Calculated properties

At the DFT-LDA level, the neutral point defect V_Te in BaIn2Te4 (P4/nbm) (28-atom cell, μ_i = μ_i(pure element)) (remark: doubtful: it includes the strain energy of another functional's geometry) shows a defect formation enthalpy ΔH_f of 1.85 eV. According to MACE-MPA-0 (machine-learned potential), a neutral V-on-Ta antisite in V2NbTa2C5 (R-3m) (40-atom cell, from the pure elements) has a defect formation enthalpy ΔH_f of 0.17 eV. At the HSE06 hybrid DFT level, a neutral He interstitial in Y3Si2 (P4/mbm) (30-atom cell, Y-rich) (remark: doubtful: it includes the strain energy of another functional's geometry) shows a defect formation enthalpy ΔH_f of 1.90 eV. According to DFT (PBEsol), the neutral point defect V_Ba in BaLaPd2As2 (P-3m1) (24-atom cell, μ_i = μ_i(pure element)) has a defect formation enthalpy ΔH_f of 4.23 eV. At the DFT-LDA level, a neutral Sn-on-Te antisite (next to 2 Re and 1 Sn) in Re3SnS4Te4 (R3m) (24-atom cell, from the pure elements) (remark: doubtful: it includes the strain energy of another functional's geometry) shows a defect formation enthalpy ΔH_f of 0.81 eV. At the HSE06 hybrid DFT level, the neutral point defect Ga_Sb (site 1 of 7) in Ga5Al2Sb7 (R3m) (42-atom cell, μ_i = μ_i(pure element)) (remark: doubtful: it includes the strain energy of another functional's geometry) shows a defect formation enthalpy ΔH_f of 1.85 eV. According to r2SCAN meta-GGA, the neutral point defect V_As (site 3 of 7) in In4GaAl2As7 (P1) (28-atom cell, μ_i = μ_i(pure element)) (remark: doubtful: it includes the strain energy of another functional's geometry) has a defect formation enthalpy ΔH_f of 3.75 eV. According to HSE06 hybrid DFT, the neutral point defect V_La (site 1 of 2) in La3Pt2Si4 (C2/m) (27-atom cell, μ_i = μ_i(pure element)) (remark: doubtful: it includes the strain energy of another functional's geometry) has a defect formation enthalpy ΔH_f of 4.89 eV. At the r2SCAN meta-GGA level, a neutral Al-on-Zn antisite (site 1 of 2) in BaZn2Al (R3m) (32-atom cell, from the pure elements) shows a defect formation enthalpy ΔH_f of 0.02 eV. At the vdW-DF3-opt1 level, the neutral point defect Si_Nb in NbWGeSi3 (P4mm) (24-atom cell, μ_i = μ_i(pure element)) shows a defect formation enthalpy ΔH_f of 4.27 eV. At the r2SCAN meta-GGA level, the neutral point defect V_Si (next to 4 Co, 2 Ni and 2 Si) in Co2Ni2GeSi3 (Pm) (32-atom cell, μ_i = μ_i(pure element)) shows a defect formation enthalpy ΔH_f of 3.20 eV. According to HSE06 hybrid DFT, the neutral point defect Se_Te (site 1 of 3) in Pt3SSe2Te3 (Cm) (27-atom cell, μ_i = μ_i(pure element)) (remark: doubtful: it includes the strain energy of another functional's geometry) has a defect formation enthalpy ΔH_f of 0.03 eV. At the r2SCAN meta-GGA level, the neutral point defect Cu_Sn (site 2 of 3) in Ni3Au2CuSn6 (P-3m1) (36-atom cell, μ_i = μ_i(pure element)) (remark: doubtful) shows a defect formation enthalpy ΔH_f of 1.24 eV. At the r2SCAN+D3(BJ) level, the neutral point defect Li_i in AlCl3 (R-3) (32-atom supercell, Al-rich conditions) shows a defect formation enthalpy ΔH_f of 0.98 eV. According to PET-MAD-S 1.6 (machine-learned potential), the neutral point defect V_Zn (next to 1 S) in HgZn4STe4 (Cm) (30-atom cell, μ_i = μ_i(pure element)) has a defect formation enthalpy ΔH_f of 2.52 eV. At the WC level, the neutral point defect V_Ni in CaNi2Ga (P63/mmc) (32-atom cell, μ_i = μ_i(pure element)) (remark: doubtful: it includes the strain energy of another functional's geometry) shows a defect formation enthalpy ΔH_f of 0.75 eV. At the PET-OMat-S (machine-learned potential) level, a neutral Sc vacancy in Sc3Ru3Ge2Si (P-62m) (27-atom cell, from the pure elements) shows a defect formation enthalpy ΔH_f of 3.20 eV. According to PET-MAD-S 1.6 (machine-learned potential), the neutral point defect V_Ta (site 1 of 2) in ZrTa3C4 (I4/mmm) (40-atom cell, μ_i = μ_i(pure element)) has a defect formation enthalpy ΔH_f of 4.91 eV. At the r2SCAN+rVV10 level, the neutral point defect Zr_Al in Zr3PdCu2Al3 (P31m) (27-atom cell, μ_i = μ_i(pure element)) shows a defect formation enthalpy ΔH_f of 2.20 eV. According to WC, the neutral point defect Cd_i in Cd7Se6Te (R3m) (42-atom cell, μ_i = μ_i(pure element)) (remark: doubtful: it includes the strain energy of another functional's geometry) has a defect formation enthalpy ΔH_f of 1.74 eV. At the SG4 level, the neutral point defect N_i in Nb2Ti3C5 (R-3m) (40-atom cell, μ_i = μ_i(pure element)) (remark: doubtful: it includes the strain energy of another functional's geometry) shows a defect formation enthalpy ΔH_f of 3.00 eV. At the DFT (PBEsol) level, the neutral point defect B_i in Y3VPd12 (P4/mmm) (32-atom cell, μ_i = μ_i(pure element)) shows a defect formation enthalpy ΔH_f of -1.26 eV. At the DFT (PBEsol) level, the neutral point defect Si_Sn (site 2 of 3) in Sn3Ge2Si3 (P3m1) (32-atom cell, μ_i = μ_i(pure element)) shows a defect formation enthalpy ΔH_f of -0.10 eV. According to HSE06 hybrid DFT, the neutral point defect V_Lu in LuB2C (Pbam) (32-atom cell, μ_i = μ_i(pure element)) (remark: doubtful: it includes the strain energy of another functional's geometry) has a defect formation enthalpy ΔH_f of 4.17 eV.